Computed values

trigonal ScZr2C3 (P-3m1, No. 164) by r2SCAN -> magnetization M 0.00 μB/atom